Computed values

amorphous InGaZnO4 of low density (5.24 g/cm³), O atom (bonded to 1 In and 2 Zn; 3.96 Å from the defect) at interstitial H (charge -1; as a hydroxyl; nearest metals Zn at 2.4 Å, Zn at 2.5 Å, Zn at 2.6 Å, In at 3.1 Å and Ga at 3.3 Å) by LAK on r²SCAN geometries (remark: such values missed their lab check; a learned potential made the glass; metals trap two of the electrons, and in HSE06 such forms are almost never as stable as charge +1; includes a lasting rearrangement of the glass) -> ¹⁷O C_Q 4.55 MHz
fluorine-functionalized amorphous SiO2 at a coverage of 4.1 F/nm², (dimethylamino)trimethylsilane adsorbed, in-plane cell area 1.45 nm² by HSE06-D3(BJ)//r²SCAN+rVV10 (remark: not checked against measurements; one patch of a glass that a learned potential made; the slab has a lower form) -> energy of molecular adsorption, with negative values meaning bound -0.76 eV